First-principles data

r2SCAN+rVV10 predicts that the polar Pca2₁ phase of ZrO2 with 6.25 cat.% Ge (in-plane cell vectors of the polar phase's (001) plane scaled by +1% biaxial strain, own orientation of lowest energy, one special quasi-random Zr30Ge2O64 cell) has an average AIM (Bader) charge of Ge of 2.52 e, an average AIM (Bader) charge of Zr of 2.69 e and an average AIM (Bader) charge of O of -1.34 e. r2SCAN+rVV10 gives tetragonal Hf0.5Zr0.5O2:Ge (P42/nmc, Ge at 6.25% of cations) (in-plane cell vectors of the polar phase's (111) plane scaled by -3% biaxial strain, own orientation of lowest energy, one special quasi-random Hf15Zr15Ge2O64 cell) (remark: the tetragonal cell is distorted, and is tetragonal only on average) an average AIM (Bader) charge of Ge of 2.51 e, an average AIM (Bader) charge of Hf of 2.73 e, an average AIM (Bader) charge of Zr of 2.69 e and an average AIM (Bader) charge of O of -1.35 e.